HISS run on 4H-SiC (P63mc), Mg on Si's site next to Mg on Si's site, on the quasi-cubic site of Si and the quasi-cubic site of Si, net spin 2 μB at charge -2 and 1 μB at charge -3 (remark: the spin is unsure; the pair isn't bound at some charges; from an extrapolated curve; such barriers missed their lab check, and real ones can be far lower) finished: classical activation energy for electron capture at charge -2, from the CC diagram = 1.06 eV, E_b,p (classical, CC diagram, q = -3 before capture) = 1.29 eV
r²SCAN-D4//ωB97X-D3(BJ) run on bimolecular oxidative-addition reaction between RhCl3(g) and SiHCl3(g) producing RhH(SiCl3)Cl3(g) (remark: the same calculation in ωB97M-V missed its lab check on transition metals' reaction enthalpies; a ground state's spin is unsure; a species has a lower, rearranged form; the bond is only partly broken in the product) finished: molar reaction enthalpy Δ_rH at T = 298 K = -76.3 kJ/mol
HSE06 hybrid DFT run on zinc-blende gallium phosphide, Ga antisite on the P site, charge 0, spin 1, about C3v symmetry, nucleus: P with 4 Ga at 2.36 to 2.37 Å, 3.86 Å from the atom with the most spin, mean of 6 alike (remark: the ground state is unsure; the isotropic part lacks core polarization) finished: smallest-magnitude principal value of the ³¹P hyperfine tensor = 21.7 MHz, ³¹P principal hyperfine coupling constant (intermediate in magnitude) = 22.6 MHz, strongest principal phosphorus-31 hyperfine coupling = 57.0 MHz
r2SCAN meta-GGA run on amorphous Ga-Zn-O with Ga:Zn = 5:1, H atom (neighbours Ga at 1.62 Å (which has 3 O), Ga at 1.79 Å (4 O); nearest O at 2.54 and 2.55 Å) at an O vacancy holding one H (charge -1; as H on metal; the missing O was bonded to 3 Ga; nearest metals Ga at 1.8 Å, Ga at 1.8 Å, Ga at 2.5 Å, Ga at 3.4 Å and Ga at 3.7 Å) (remark: such values missed their lab check, which had only other elements; a learned potential made the glass; metals trap two of the electrons) finished: ²H C_Q = 0.083 MHz, EFG tensor asymmetry = 0.15
HSE06 on r²SCAN geometries run on amorphous mixed oxide of indium, gallium and zinc in the atomic proportions 1:1:4, O atom (bonded to 1 Ga and 2 Zn; 3.01 Å from the defect) at an O vacancy holding one H (charge +1; as H on metal; the missing O was bonded to 1 In and 2 Zn; nearest metals Zn at 1.7 Å, Zn at 1.7 Å, Zn at 2.8 Å, In at 3.0 Å and In at 3.3 Å) (remark: such values missed their lab check; a learned potential made the glass; includes a lasting rearrangement of the glass) finished: C_Q(¹⁷O) = 4.89 MHz
RPBE//rev-vdW-DF2 run on the reaction Ir(EtCp)(chd)* → Ir(chd)* + (EtCp)* on Ir(211) precovered with 7.7 NH per nm², 1.82 nm² cell, chd: 1,3-cyclohexadiene (remark: an adsorbate's ring lies on the surface, and has nearly left its metal; the reactant is unbound in this method, so this means little) finished: barrier height from the adsorbed reactant to the transition state = 0.42 eV
rev-vdW-DF2 run on the reaction CCHCHCHC* → CCHCHCC* + H* on Al-terminated D023-ZrAl3(110) finished: C-H separation at the saddle point for the dissociating bond = 1.52 angstrom, rigid-slab imaginary frequency at the first-order saddle point, given as a positive number = 762 1/cm, total net Bader charge of the adsorbed species in the TS geometry = -3.95 e, zero-point energy contribution to the forward activation barrier = -0.18 eV
HSE06+D3(BJ)//r²SCAN+rVV10 run on a single Au adatom on bare rutile TiO2(110), unreacted with the surface (remark: the same calculation in r2SCAN+rVV10 missed its lab check; depends on the slab's thickness) finished: atomic binding energy to the surface, referenced to the atom in vacuum (positive if bound) = 0.81 eV
ωB97M-V/SMD//B3LYP-D4 run on second transition state for Ta–O bond cleavage in TaO(OH)2-OTaO(OH)2 (Ta2O5 cluster model) by HF in aqueous solution, 3 further explicit waters, etchant at 1 mol/L, a path on which the metal first binds the new group; at this point: H transfer finished: Wiberg bond order between the central Ta and the leaving O = 0.85, charge of the central Ta in Knizia's intrinsic atomic orbital scheme = 2.04 e, partial charge on the leaving oxygen from intrinsic atomic orbital analysis = -0.83 e
DFT-LDA run on antipolar orthorhombic (Pbca) ZrO2 with Sr on 3.12% of the cation sites and W on 3.12% of the cation sites, stress-free, one quasi-random Zr30SrWO64 cell (remark: not checked against measurements) finished: calculated band gap (counting any defect levels) = 2.48 eV
HSE06 ΔSCF on r²SCAN geometries run on amorphous In-Ga-O with In:Ga = 1:2, In atom (with a share of the trapped electrons; neighbours O at 2.11, 2.23, 2.27 and 2.30 Å; nearest metal In at 2.82 Å; 4.13 Å from the defect) at interstitial H (charge -1; as a hydroxyl; nearest metals Ga at 2.5 Å, Ga at 2.6 Å, In at 2.7 Å, In at 3.2 Å and Ga at 3.2 Å) (remark: not checked against measurements; a learned potential made the glass; metals trap two of the electrons, and in HSE06 such forms are almost never as stable as charge +1; without the cell's charged background, about 0.2 eV higher per unit of positive charge) finished: In 3d XPS binding energy shift vs. the mean over In atoms in the defect-free film = -0.43 eV
HSE06 on r²SCAN geometries run on amorphous In-Ga-Zn oxide (In:Ga:Zn = 1:1:2), O atom (neighbours Zn at 1.87 Å (which has 3 O), Zn at 2.06 Å (4 O), In at 2.23 Å (5 O), In at 2.30 Å (5 O); 3.11 Å from the defect) at an O vacancy (charge +2; the missing O was bonded to 2 In and 2 Zn; nearest metals Zn at 2.3 Å, In at 2.3 Å, In at 2.4 Å, Zn at 2.9 Å and Zn at 3.2 Å) (remark: such values missed their lab check; a learned potential made the glass; includes a lasting rearrangement of the glass) finished: C_Q(¹⁷O) = -2.58 MHz, EFG tensor asymmetry = 0.34
RPBE run on Co diffusion along the coincidence interface of Cu(111) with Ta-terminated trigonal Ta2N(0001), matched at 13:9 surface cells, rotated by 13.9°, Ta2N strained by -1.2% and -1.2% (remark: the same calculation in r2SCAN missed its lab check; an idealized interface) finished: activation energy for diffusion along [-101] (including any defect formation energy) = 1.47 eV, activation energy for diffusion along [1-21] (including any defect formation energy) = 1.47 eV, activation energy in the easiest direction minus the bulk value = -0.37 eV, Q_gb − Q_v + E_seg (minimum over directions, E_seg < 0 for segregation) = -0.89 eV
rev-vdW-DF2 run on reaction Mo2N(s) + MoO2Br2(g) → MoBr2(s) + MoO2(s) + MoN(s) (remark: this method missed its lab check, putting depositions too far uphill) finished: electronic reaction energy ΔE_r = -2.52 eV, reaction free energy at 200 °C with each gas at 1 bar = -1.26 eV, reaction free energy at 300 °C with each gas at 1 bar = -1.01 eV, reaction free energy at 400 °C with each gas at 1 bar = -0.76 eV
harmonic transition-state theory on rev-vdW-DF2 run on the reaction HCHO* → HCO* + H* on Mo(110) precovered with 10.7 O per nm², 1.12 nm² cell (remark: this method missed its lab check on clean surfaces' barriers; the layer rearranges into a lower form than its reference; the layer has a lower arrangement that the search missed) finished: log10 k_b (s⁻¹ per site, unit coverages) at 300 °C = 4.1
HISS run on O vacancy near the SiO2 interface on the polar faces of 4H-SiC (model 3), 0.8 Å into the amorphous SiO2 from interface 1, the Si face, (0001), of 4H-SiC against SiO2, at a site bonded to 2 Si, Fermi level at the VBM of 4H-SiC, against O2 molecules (remark: one site in one model; the carrier is trapped on other atoms nearby; not checked against measurements) finished: formation energy for a defect charge of -1 = 8.75 eV